Calculated properties

Experimentally, CdSO4 (Pmn21) has a formation enthalpy of -933.5 kJ/mol (298 K). According to r²SCAN+D3(BJ), alpha-cadmium sulfate (remark: doubtful: it includes the strain energy of another functional's geometry) has an enthalpy of formation of -1.59 eV atom⁻¹. According to DFT (PBEsol), As2BaCoNi in I-4m2, no. 119 has an enthalpy of formation of -0.62 eV atom⁻¹. As measured, NbN (hexagonal) has a formation enthalpy of -56.8 kcal/mol. According to DFT (PBEsol), WC-type niobium nitride (remark: doubtful: it includes the strain energy of another functional's geometry) has an enthalpy of formation of -1.37 eV atom⁻¹. At the MACE-MPA-0 (machine-learned potential) level, AlBSbP in I212121 shows an enthalpy of formation of 0.00 eV atom⁻¹. At the MACE-MPA-0 (machine-learned potential) level, a nanosheet of NbS6W2 in Cm, no. 8 (layer number N = 1) (remark: doubtful: it includes the strain energy of another functional's geometry) shows an enthalpy of formation of -0.90 eV atom⁻¹. According to revTPSS, Cu4Zn2HfTiSe8 in C2 (remark: doubtful: it includes the strain energy of another functional's geometry) has an enthalpy of formation of -0.50 eV atom⁻¹. At the DFT (PBE) level, Ag5NiSn2 in Pmm2, no. 25 (remark: doubtful: it includes the strain energy of another functional's geometry) shows an enthalpy of formation of 0.08 eV atom⁻¹. According to DFT (PBEsol), Fe3MnNi2 in P4/mmm, no. 123 (remark: doubtful) has an enthalpy of formation of -0.02 eV atom⁻¹. According to DFT-LDA, Ge2IrNi in Pmn21, no. 31 (remark: doubtful: it includes the strain energy of another functional's geometry) has an enthalpy of formation of -0.36 eV atom⁻¹. At the PET-MAD-S 1.6 (machine-learned potential) level, HfS5Se2Sn3Te in P1, no. 1 shows an enthalpy of formation of -0.71 eV atom⁻¹. At the DFT-LDA level, AlGaNP in R3m, no. 160 (remark: doubtful: it includes the strain energy of another functional's geometry) shows an enthalpy of formation of -0.63 eV atom⁻¹. According to r2SCAN meta-GGA, Cd5MgO6 in P3m1, no. 156 (remark: doubtful: it includes the strain energy of another functional's geometry) has an enthalpy of formation of -1.42 eV atom⁻¹.